Zn4P6N12S (space group I-43m) / DFT-HSE06 / computed band gap: 5.83 eV
Cs2Sc2UTe6 (space group C2/m) / DFT-HSE06 / computed least direct gap: 1.65 eV